Si substitution for Cu at the (112)[1-10] symmetric tilt GB in CuAl2 (θ phase), solute at its minimum-energy site, area per solute 0.83 nm² by r2SCAN → distance from the Si solute to the nearest Cu atom 2.37 Å, distance from the Si solute to the nearest Al atom 2.54 Å, QTAIM charge of the Si solute -1.71 e, V_Vor(Si solute) 14.6 Å3
interfacial Si in the Cu(111)/Ta-TaN(0001) coincidence interface (Ta-terminated TaN, WC structure type), preferred site, area per solute 0.66 nm², surface cell ratio 4:3, relative rotation 30°, residual TaN strain -0.6% / -0.6% by r2SCAN (remark: an idealized interface, with no sites tried inside the TaN) → distance from the Si solute to the nearest Cu atom 2.32 Å, distance from the Si solute to the nearest Ta atom 2.79 Å, QTAIM charge of the Si solute -0.18 e, V_Vor(Si solute) 12.1 Å3